Crystal, Space group, Method, Atomic volume [Å³ per atom]
ScBiS₃, #11, HSE06, 26.1